Relaxed structures from a DFT study of Ir at the Σ9 (221)[1-10] symmetric tilt grain boundary in bcc Mo

They can include metastable forms and reference structures, such as a clean host or a free molecule. Learned potentials proposed many of the starting structures, and made any amorphous part.

A periodic cell (IrMo143), relaxed in r2SCAN with the first 21 atoms held:
144
Lattice="6.6838 6.6838 0 -6.6838 6.6838 0 0 0 25.7116" pbc="T T T"
Mo -2.228 5.874 0.525
Mo 2.228 5.874 0.525
Mo 0 12.558 0.525
Mo 0 4.36 0.55
Mo -2.228 11.044 0.55
Mo 2.228 11.044 0.55
Mo -2.228 2.847 0.97
Mo 2.228 2.847 0.97
Mo 0 9.531 0.97
Mo 0 1.44 1.784
Mo -2.228 8.124 1.784
Mo 2.228 8.124 1.784
Mo -2.228 5.255 23.908
Mo 2.228 5.255 23.908
Mo 0 11.939 23.908
Mo -4.456 6.87 24.622
Mo 0 6.87 24.622
Mo 4.456 6.87 24.622
Mo 0 1.664 24.924
Mo -2.228 8.348 24.924
Mo 2.228 8.348 24.924
Mo -4.456 6.61 2.278
Mo 0 6.611 2.275
Mo 4.457 6.61 2.276
Mo -2.227 5.046 2.836
Mo 2.228 5.046 2.838
Mo -0.001 11.73 2.836
Mo 0.001 3.598 3.25
Mo 2.228 10.281 3.248
Mo -2.229 10.281 3.25
Mo -4.455 8.8 3.804
Mo -0.001 8.8 3.804
Mo 4.457 8.8 3.804
Mo 0 0.645 4.366
Mo -2.229 7.329 4.367
Mo 2.227 7.329 4.365
Mo -4.456 5.826 4.873
Mo 0 5.826 4.877
Mo 4.456 5.827 4.877
Mo -2.228 4.334 5.389
Mo 2.227 4.335 5.392
Mo -0.001 11.019 5.389
Mo 0.004 2.85 5.919
Mo -2.231 9.534 5.919
Mo 2.228 9.531 5.915
Mo -0.003 8.048 6.438
Mo 4.458 8.049 6.438
Mo -4.457 8.052 6.441
Mo -2.229 6.559 6.975
Mo 2.228 6.556 6.977
Mo 0.002 13.243 6.976
Mo -4.455 5.076 7.499
Mo 0.002 5.074 7.503
Mo 4.455 5.074 7.503
Mo -2.221 3.581 8.004
Mo 2.228 3.586 8.025
Mo -0.006 10.264 8.003
Mo 0.004 2.105 8.535
Mo -2.233 8.789 8.534
Mo 2.228 8.787 8.511
Mo -4.455 7.3 9.074
Mo -0.008 7.284 9.075
Mo 4.464 7.284 9.076
Mo -2.228 5.809 9.594
Mo 2.228 5.818 9.599
Mo 0 12.493 9.595
Mo 2.228 11.012 10.095
Mo -0.012 4.344 10.18
Mo -2.215 11.027 10.18
Mo -2.229 2.836 10.608
Mo 2.228 2.863 10.644
Mo 0 9.52 10.608
Mo 2.228 8.086 11.022
Mo -0.003 1.432 11.057
Mo -2.222 8.115 11.056
Mo -4.455 6.52 11.713
Mo -0.016 6.484 11.782
Mo 4.473 6.484 11.782
Mo -2.315 4.963 12.081
Mo 2.229 5.043 12.089
Mo 0.089 11.647 12.081
Mo 0.021 0.789 13.378
Mo -2.211 2.33 13.364
Mo 2.226 2.33 13.417
Mo -2.251 7.473 13.378
Mo 2.228 7.585 13.369
Mo -0.018 9.013 13.363
Mo -0.001 3.848 13.836
Mo -2.23 10.532 13.836
Ir 2.227 10.501 14.061
Mo 2.226 5.281 14.637
Mo -2.189 5.268 14.662
Mo -0.042 11.95 14.662
Mo -4.458 6.725 15.118
Mo 0.016 6.791 15.135
Mo 4.438 6.793 15.135
Mo -0.002 1.644 15.683
Mo -2.229 8.328 15.681
Mo 2.227 8.309 15.732
Mo -2.226 3.09 16.114
Mo 2.227 3.082 16.102
Mo -0.004 9.773 16.115
Mo -4.457 4.58 16.683
Mo 0.005 4.571 16.66
Mo 4.449 4.572 16.66
Mo -2.229 6.042 17.226
Mo 2.226 6.026 17.235
Mo -0.004 12.726 17.225
Mo -4.457 7.538 17.722
Mo -0.001 7.542 17.737
Mo 4.454 7.541 17.737
Mo -0.004 2.35 18.246
Mo -2.228 9.034 18.246
Mo 2.226 9.034 18.259
Mo -2.227 3.833 18.776
Mo 2.227 3.83 18.775
Mo -0.003 10.516 18.775
Mo -4.458 5.32 19.315
Mo -0.002 5.313 19.304
Mo 4.454 5.313 19.304
Mo 0 0.124 19.834
Mo -2.23 6.807 19.834
Mo 2.227 6.806 19.837
Mo -4.456 8.291 20.358
Mo -0.001 8.289 20.361
Mo 4.456 8.289 20.361
Mo -0.001 3.098 20.87
Mo -2.229 9.782 20.869
Mo 2.226 9.783 20.874
Mo -2.227 4.573 21.397
Mo 2.227 4.572 21.393
Mo -0.003 11.258 21.397
Mo -4.457 6.072 21.936
Mo -0.001 6.072 21.938
Mo 4.455 6.072 21.938
Mo -0.002 0.864 22.451
Mo -2.229 7.548 22.45
Mo 2.227 7.548 22.451
Mo -2.229 2.345 23.011
Mo 2.228 2.345 23.008
Mo -0.001 9.029 23.012
Mo 0 3.828 23.497
Mo -2.231 10.512 23.497
Mo 2.227 10.512 23.497

A slab (IrMo143), relaxed in r2SCAN with the first 21 atoms held:
144
Lattice="6.6838 6.6838 0 -6.6838 6.6838 0 0 0 37.46" pbc="T T F"
Mo -2.228 5.254 17.166
Mo 2.228 5.254 17.166
Mo 0 11.938 17.166
Mo -4.456 6.879 17.912
Mo 0 6.879 17.912
Mo 4.456 6.879 17.912
Mo 0 1.674 18.195
Mo -2.228 8.359 18.195
Mo 2.228 8.358 18.195
Mo 0 4.345 19.529
Mo -2.228 5.859 19.489
Mo 2.228 5.86 19.489
Mo -2.228 11.029 19.529
Mo 2.228 11.029 19.529
Mo 0 12.543 19.489
Mo -2.228 2.831 19.951
Mo 2.228 2.831 19.951
Mo 0 9.515 19.951
Mo 0 1.417 20.765
Mo -2.228 8.102 20.765
Mo 2.228 8.101 20.765
Mo 0 0.931 6.495
Mo -2.228 7.615 6.495
Mo 2.228 7.615 6.495
Mo -2.228 2.352 6.953
Mo 2.228 2.352 6.953
Mo 0 9.036 6.953
Mo 0 3.867 7.425
Mo -2.228 10.551 7.425
Mo 2.228 10.551 7.425
Mo -2.228 5.333 7.859
Mo 2.228 5.333 7.86
Mo 0 12.017 7.859
Mo -4.456 6.794 8.3
Mo 0 6.794 8.3
Mo 4.456 6.794 8.3
Mo 0 1.59 8.87
Mo -2.228 8.274 8.87
Mo 2.228 8.274 8.87
Mo -2.228 3.068 9.407
Mo 2.228 3.068 9.407
Mo 0 9.752 9.407
Mo -4.456 4.559 9.912
Mo 0 4.559 9.912
Mo 4.456 4.559 9.912
Mo -2.228 6.051 10.451
Mo 2.228 6.051 10.451
Mo 0 12.735 10.451
Mo -4.456 7.541 10.979
Mo 0 7.541 10.978
Mo 4.456 7.541 10.978
Mo 0 2.346 11.539
Mo -2.228 9.03 11.539
Mo 2.228 9.03 11.539
Mo -2.228 3.834 12.052
Mo 2.228 3.834 12.052
Mo 0 10.518 12.052
Mo -4.456 5.327 12.561
Mo 0 5.327 12.561
Mo 4.456 5.327 12.561
Mo 0 0.124 13.099
Mo -2.228 6.808 13.099
Mo 2.228 6.808 13.099
Mo -4.456 8.285 13.628
Mo 0 8.285 13.628
Mo 4.456 8.285 13.628
Mo 0 3.095 14.13
Mo -2.228 9.779 14.13
Mo 2.228 9.779 14.13
Mo -2.228 4.569 14.646
Mo 2.228 4.569 14.646
Mo 0 11.253 14.646
Mo -4.456 6.06 15.198
Mo 0 6.059 15.197
Mo 4.456 6.059 15.197
Mo 0 0.859 15.713
Mo -2.228 7.543 15.713
Mo 2.228 7.542 15.712
Mo -2.228 2.339 16.265
Mo 2.228 2.339 16.266
Mo 0 9.023 16.265
Mo 0 3.828 16.75
Mo -2.228 10.512 16.75
Mo 2.228 10.511 16.75
Mo -4.456 6.592 21.266
Mo 0 6.592 21.269
Mo 4.455 6.591 21.269
Mo -2.23 5.027 21.814
Mo 2.227 5.027 21.811
Mo 0.001 11.71 21.814
Mo -0.002 3.575 22.229
Mo -2.227 10.259 22.23
Mo 2.227 10.258 22.23
Mo -4.457 8.781 22.791
Mo -0.001 8.78 22.796
Mo 4.455 8.78 22.796
Mo 0 0.631 23.35
Mo -2.23 7.315 23.35
Mo 2.227 7.314 23.35
Mo -4.457 5.813 23.848
Mo 0.001 5.812 23.846
Mo 4.453 5.812 23.846
Mo -2.232 4.325 24.362
Mo 2.227 4.328 24.365
Mo 0.002 11.009 24.363
Mo -0.005 2.851 24.897
Mo -2.226 9.534 24.897
Mo 2.227 9.535 24.903
Mo -4.457 8.047 25.405
Mo -0.002 8.04 25.414
Mo 4.455 8.04 25.414
Mo -2.221 6.547 25.925
Mo 2.226 6.553 25.931
Mo -0.01 13.231 25.925
Mo -4.458 5.07 26.503
Mo -0.012 5.058 26.493
Mo 4.464 5.058 26.493
Mo -2.238 3.568 27.028
Mo 2.226 3.583 27.019
Mo 0.006 10.252 27.028
Mo 2.226 8.749 27.545
Mo -0.008 2.076 27.556
Mo -2.224 8.76 27.556
Mo -4.458 7.33 27.967
Mo -0.002 7.263 28.062
Mo 4.454 7.263 28.062
Mo -2.25 5.806 28.6
Mo 2.226 5.77 28.594
Mo 0.018 12.49 28.6
Mo -0.019 4.303 29.171
Mo 2.226 10.923 29.189
Mo -2.214 10.987 29.171
Mo 2.226 2.797 29.594
Mo -2.229 2.863 29.635
Mo -0.003 9.547 29.635
Mo 2.225 8.058 30.03
Mo -0.043 1.401 30.057
Mo -2.19 8.084 30.057
Ir -4.458 6.53 30.387
Mo -0.013 6.537 30.52
Mo 4.464 6.537 30.52
Mo 2.225 5.091 30.946
Mo -2.232 5.181 30.979
Mo -0.001 11.865 30.979

A slab (IrMo143), relaxed in r2SCAN with the first 21 atoms held:
144
Lattice="6.6838 6.6838 0 -6.6838 6.6838 0 0 0 37.46" pbc="T T F"
Mo -2.228 5.254 17.166
Mo 2.228 5.254 17.166
Mo 0 11.938 17.166
Mo -4.456 6.879 17.912
Mo 0 6.879 17.912
Mo 4.456 6.879 17.912
Mo 0 1.674 18.195
Mo -2.228 8.359 18.195
Mo 2.228 8.358 18.195
Mo 0 4.345 19.529
Mo -2.228 5.859 19.489
Mo 2.228 5.86 19.489
Mo -2.228 11.029 19.529
Mo 2.228 11.029 19.529
Mo 0 12.543 19.489
Mo -2.228 2.831 19.951
Mo 2.228 2.831 19.951
Mo 0 9.515 19.951
Mo 0 1.417 20.765
Mo -2.228 8.102 20.765
Mo 2.228 8.101 20.765
Mo 0 0.93 6.494
Mo -2.228 7.614 6.494
Mo 2.228 7.614 6.495
Mo -2.228 2.351 6.952
Mo 2.228 2.351 6.952
Mo 0 9.035 6.952
Mo 0 3.865 7.424
Mo -2.228 10.549 7.424
Mo 2.228 10.549 7.424
Mo -2.228 5.331 7.859
Mo 2.228 5.331 7.859
Mo 0 12.015 7.859
Mo -4.456 6.793 8.3
Mo 0 6.793 8.3
Mo 4.456 6.793 8.3
Mo 0 1.589 8.869
Mo -2.228 8.273 8.869
Mo 2.228 8.273 8.869
Mo -2.228 3.067 9.407
Mo 2.228 3.067 9.407
Mo 0 9.75 9.407
Mo -4.456 4.557 9.911
Mo 0 4.557 9.911
Mo 4.456 4.557 9.911
Mo -2.228 6.05 10.451
Mo 2.228 6.05 10.451
Mo 0 12.734 10.451
Mo -4.456 7.54 10.978
Mo 0 7.54 10.978
Mo 4.456 7.54 10.978
Mo 0 2.345 11.539
Mo -2.228 9.029 11.539
Mo 2.228 9.029 11.539
Mo -2.228 3.833 12.052
Mo 2.228 3.834 12.051
Mo 0 10.517 12.052
Mo -4.456 5.326 12.56
Mo 0 5.326 12.56
Mo 4.456 5.326 12.56
Mo 0 0.123 13.099
Mo -2.228 6.807 13.099
Mo 2.228 6.807 13.099
Mo -4.456 8.284 13.627
Mo 0 8.284 13.628
Mo 4.456 8.284 13.627
Mo 0 3.094 14.13
Mo -2.228 9.778 14.13
Mo 2.228 9.778 14.13
Mo -2.228 4.568 14.645
Mo 2.228 4.568 14.645
Mo 0 11.252 14.646
Mo -4.456 6.06 15.197
Mo 0 6.06 15.197
Mo 4.456 6.06 15.197
Mo 0 0.858 15.712
Mo -2.228 7.542 15.712
Mo 2.228 7.542 15.712
Mo -2.228 2.339 16.265
Mo 2.228 2.338 16.265
Mo 0 9.022 16.266
Mo 0 3.828 16.749
Mo -2.228 10.512 16.749
Mo 2.228 10.512 16.75
Mo -4.456 6.59 21.269
Mo 0 6.59 21.268
Mo 4.457 6.59 21.269
Mo -2.228 5.024 21.813
Mo 2.228 5.024 21.813
Mo 0 11.707 21.809
Mo 0 3.572 22.231
Mo -2.229 10.256 22.23
Mo 2.229 10.256 22.23
Mo -4.457 8.775 22.796
Mo 0 8.775 22.797
Mo 4.457 8.775 22.796
Mo -2.228 7.309 23.349
Mo 2.228 7.309 23.349
Mo 0 0.629 23.356
Mo -4.458 5.806 23.847
Mo 0 5.807 23.847
Mo 4.458 5.806 23.847
Mo -2.23 4.318 24.364
Mo 2.23 4.318 24.364
Mo 0 11.01 24.355
Mo 0 2.844 24.904
Mo -2.233 9.525 24.898
Mo 2.233 9.525 24.898
Mo -4.445 8.038 25.422
Mo 0 8.043 25.409
Mo 4.446 8.038 25.422
Mo -2.232 6.54 25.93
Mo 2.233 6.54 25.93
Mo 0 13.235 25.924
Mo 0 5.043 26.476
Mo -4.462 5.051 26.496
Mo 4.462 5.051 26.496
Mo -2.233 3.563 27.032
Mo 2.234 3.563 27.032
Mo 0 10.25 26.969
Mo 0 2.072 27.551
Mo -2.208 8.767 27.564
Mo 2.209 8.767 27.564
Mo 0 7.217 28.021
Mo -4.46 7.27 28.069
Mo 4.461 7.27 28.069
Mo -2.228 5.806 28.593
Mo 2.229 5.806 28.593
Mo 0 12.448 28.576
Mo 0 4.317 29.181
Mo -2.251 11.017 29.202
Mo 2.252 11.017 29.202
Ir 0 9.468 29.546
Mo -2.227 2.855 29.624
Mo 2.228 2.855 29.624
Mo -2.257 8.075 30.044
Mo 2.258 8.075 30.044
Mo 0 1.377 30.052
Mo -4.478 6.568 30.534
Mo 0 6.614 30.476
Mo 4.479 6.568 30.534
Mo 0 11.786 30.916
Mo -2.199 5.174 30.968
Mo 2.2 5.173 30.968

A slab (IrMo143), relaxed in r2SCAN with the first 21 atoms held:
144
Lattice="6.6838 6.6838 0 -6.6838 6.6838 0 0 0 37.46" pbc="T T F"
Mo -2.228 5.254 17.166
Mo 2.228 5.254 17.166
Mo 0 11.938 17.166
Mo -4.456 6.879 17.912
Mo 0 6.879 17.912
Mo 4.456 6.879 17.912
Mo 0 1.674 18.195
Mo -2.228 8.359 18.195
Mo 2.228 8.358 18.195
Mo 0 4.345 19.529
Mo -2.228 5.859 19.489
Mo 2.228 5.86 19.489
Mo -2.228 11.029 19.529
Mo 2.228 11.029 19.529
Mo 0 12.543 19.489
Mo -2.228 2.831 19.951
Mo 2.228 2.831 19.951
Mo 0 9.515 19.951
Mo 0 1.417 20.765
Mo -2.228 8.102 20.765
Mo 2.228 8.101 20.765
Mo 0.014 0.935 6.493
Mo -2.241 7.618 6.493
Ir 2.228 7.732 6.542
Mo -2.161 2.326 6.923
Mo -0.067 9.01 6.923
Mo 2.228 2.357 6.959
Mo -0.005 3.862 7.417
Mo -2.223 10.546 7.417
Mo 2.228 10.527 7.46
Mo 2.228 5.323 7.793
Mo -2.234 5.31 7.862
Mo 0.006 11.994 7.862
Mo -4.456 6.777 8.305
Mo 0.013 6.792 8.301
Mo 4.443 6.792 8.301
Mo 0.007 1.583 8.873
Mo -2.234 8.266 8.873
Mo 2.228 8.286 8.932
Mo -2.218 3.056 9.402
Mo 2.228 3.074 9.407
Mo -0.009 9.74 9.403
Mo -4.456 4.562 9.917
Mo 0.005 4.561 9.906
Mo 4.452 4.561 9.906
Mo -2.222 6.047 10.445
Mo 2.228 6.051 10.427
Mo -0.006 12.731 10.445
Mo -4.456 7.537 10.977
Mo -0.004 7.536 10.979
Mo 4.461 7.536 10.979
Mo 0.003 2.346 11.538
Mo -2.231 9.03 11.538
Mo 2.228 9.031 11.546
Mo 2.228 3.837 12.047
Mo -2.223 3.834 12.051
Mo -0.004 10.518 12.051
Mo -4.456 5.322 12.558
Mo 0.002 5.327 12.56
Mo 4.455 5.327 12.56
Mo 0.001 0.123 13.097
Mo -2.229 6.807 13.097
Mo 2.228 6.805 13.098
Mo -4.456 8.285 13.627
Mo 0 8.286 13.627
Mo 4.456 8.286 13.627
Mo 0.001 3.094 14.128
Mo -2.229 9.778 14.128
Mo 2.228 9.778 14.132
Mo -2.227 4.568 14.647
Mo 2.228 4.569 14.646
Mo -0.001 11.252 14.647
Mo -4.456 6.06 15.195
Mo 0.001 6.06 15.195
Mo 4.455 6.06 15.195
Mo 0 0.858 15.712
Mo -2.228 7.542 15.712
Mo 2.228 7.544 15.713
Mo -2.228 2.339 16.266
Mo 2.228 2.339 16.266
Mo 0 9.022 16.266
Mo 0 3.828 16.749
Mo -2.228 10.512 16.749
Mo 2.228 10.512 16.748
Mo -4.456 6.591 21.269
Mo 0 6.591 21.27
Mo 4.456 6.591 21.27
Mo -2.228 5.025 21.813
Mo 2.228 5.025 21.813
Mo 0 11.709 21.813
Mo 0 3.574 22.231
Mo -2.228 10.258 22.231
Mo 2.228 10.258 22.231
Mo -4.456 8.778 22.796
Mo 0 8.778 22.796
Mo 4.456 8.778 22.796
Mo 0 0.629 23.35
Mo -2.228 7.313 23.35
Mo 2.228 7.313 23.35
Mo -4.456 5.81 23.847
Mo 0 5.81 23.847
Mo 4.456 5.811 23.847
Mo -2.228 4.325 24.363
Mo 2.228 4.325 24.363
Mo 0 11.009 24.363
Mo 0 2.848 24.899
Mo -2.228 9.532 24.899
Mo 2.228 9.532 24.899
Mo -4.456 8.042 25.414
Mo 0 8.042 25.414
Mo 4.455 8.042 25.414
Mo -2.228 6.549 25.932
Mo 2.228 6.549 25.932
Mo 0 13.233 25.932
Mo -4.456 5.06 26.487
Mo 0 5.06 26.487
Mo 4.455 5.061 26.487
Mo -2.228 3.57 27.019
Mo 2.228 3.57 27.019
Mo 0 10.254 27.019
Mo 0 2.081 27.551
Mo -2.228 8.765 27.551
Mo 2.228 8.765 27.551
Mo -4.456 7.27 28.061
Mo -0.001 7.27 28.061
Mo 4.455 7.271 28.061
Mo -2.228 5.794 28.597
Mo 2.227 5.794 28.597
Mo -0.001 12.478 28.597
Mo -0.001 4.313 29.168
Mo -2.228 10.997 29.168
Mo 2.227 10.997 29.168
Mo -2.228 2.855 29.607
Mo 2.227 2.855 29.607
Mo 0 9.539 29.607
Mo -0.001 1.388 30.043
Mo -2.228 8.072 30.043
Mo 2.227 8.072 30.043
Mo -4.456 6.561 30.513
Mo -0.001 6.561 30.513
Mo 4.455 6.561 30.513
Mo -2.229 5.134 30.969
Mo 2.227 5.134 30.969
Mo -0.001 11.818 30.969
